DFT results

Task: estimate the PBEsol+DMFT result for LaNiSiN (P4/nmm).
Answer: long-time d-shell moment in the paramagnet (maximum over sites) 0.063 μ_B and maximum equal-time d-shell moment 0.985 μ_B

Task: estimate the PBEsol+DMFT result for tetragonal RuPb₂ (I4/mcm, #140).
Answer: long-time d-shell moment in the paramagnet (maximum over sites) 0.210 μ_B, maximum equal-time d-shell moment 1.501 μ_B and quasi-particle mass in units of the bare band mass 1.219

Task: estimate the PBEsol+DMFT result for Nb6PtAl (Pm-3).
Answer: long-time d-shell moment in the paramagnet (maximum over sites) 0.177 μ_B, maximum equal-time d-shell moment 1.743 μ_B and quasi-particle mass in units of the bare band mass 1.139

Q: What does PBEsol+DMFT give for a (110) slab of tetragonal CrIr₅ (P4/mmm, #123) (d_slab = 3.8 Å)?
A: The long-time d-shell moment in the paramagnet (maximum over sites) is 0.663 μ_B, the maximum equal-time d-shell moment is 2.142 μ_B and the quasi-particle mass in units of the bare band mass is 1.110.

Q: What does PBEsol+DMFT give for the (010) surface of TiPtSi2 (Pmn21) (5.6 Å film)?
A: The long-time d-shell moment in the paramagnet (maximum over sites) is 0.189 μ_B, the maximum equal-time d-shell moment is 1.637 μ_B and the quasi-particle mass in units of the bare band mass is 1.152.

Q: What does PBEsol+DMFT give for neutral V_O (next to 1 Mn, 1 Sb and 1 Sn) in orthorhombic MnSn₂SbO₈ (Cmmm, #65) (24-atom supercell)?
A: The long-time d-shell moment in the paramagnet (maximum over sites) is 3.905 μ_B and the maximum equal-time d-shell moment is 3.980 μ_B.

Q: What does PBEsol+DMFT give for a sheet of monoclinic V₂CdBr₆ (C2/m, #12) (number of layers: 2) (remark: not the ground state)?
A: The long-time d-shell moment in the paramagnet (maximum over sites) is 2.994 μ_B and the maximum equal-time d-shell moment is 3.077 μ_B.

Q: What does PBEsol+DMFT give for As substituting for N in MgNi2AuN (P4/mmm) (25% As)?
A: The long-time d-shell moment in the paramagnet (maximum over sites) is 0.124 μ_B and the maximum equal-time d-shell moment is 1.036 μ_B.

Q: What does PBEsol+DMFT give for neutral Si_Sb in tetragonal VSiSb (P4/nmm, #129) (24-atom supercell)?
A: The long-time d-shell moment in the paramagnet (maximum over sites) is 0.181 μ_B and the maximum equal-time d-shell moment is 1.860 μ_B.

Q: What does PBEsol+DMFT give for a (0001) film of Fe₂Co₃ (film thickness ~8 Å, {111}-oriented with respect to the parent cubic axes)?
A: The long-time d-shell moment in the paramagnet (maximum over sites) is 2.413 μ_B and the maximum equal-time d-shell moment is 2.682 μ_B.

Task: estimate the PBEsol+DMFT result for a (010) slab of orthorhombic Ti₆O (Cmmm, #65) (d_slab = 8.1 Å).
Answer: long-time d-shell moment in the paramagnet (maximum over sites) 0.436 μ_B, maximum equal-time d-shell moment 1.735 μ_B and quasi-particle mass in units of the bare band mass 1.365

Task: estimate the PBEsol+DMFT result for Os_Fe (next to 8 Fe) in D03 Fe₃Ga (1-in-24 replacement).
Answer: long-time d-shell moment in the paramagnet (maximum over sites) 2.350 μ_B and maximum equal-time d-shell moment 2.629 μ_B